[hybrid DFT (HSE06)] sapphire (Al₂O₃), Alᵢ center, charge +2, spin 1/2, about C3 symmetry, nucleus: Al with 6 O at 1.91 to 1.99 Å and 1 Al at 2.25 Å, part of the defect, 2.25 Å from the atom with the most spin (remark: this charge is never the stable one; the isotropic part lacks core polarization): ²⁷Al principal hyperfine constant A_ii (smallest in magnitude) = 559 MHz, principal ²⁷Al hyperfine coupling of second-largest magnitude = 559 MHz, largest-magnitude principal component of A(²⁷Al) = 644 MHz
[hybrid DFT (HSE06)] AlN, Si_N center, charge +2, spin 3/2, about C3v symmetry, nucleus: Al with 4 N at 1.86 to 2.11 Å, 1 Si at 2.42 Å and 3 Al at 2.61 Å, 2.42 Å from the atom with the most spin (remark: the isotropic part lacks core polarization): ²⁷Al principal hyperfine constant A_ii (smallest in magnitude) = -8.81 MHz, principal ²⁷Al hyperfine coupling of second-largest magnitude = -18.0 MHz, largest-magnitude principal component of A(²⁷Al) = -18.0 MHz